Simulation summary

Calculations on the (001) surface of CaAsO3 (P-1) (ending in O (out of AsO2) over AsO (out of AsO2) and As, from the bulk band edges) with r2SCAN yield an EA of 3.48 eV.
Calculations on half-Heusler BiPdY(111) surface (terminated by Y over Pd, from the bulk band edges) with HSE06 yield an EA of 2.81 eV.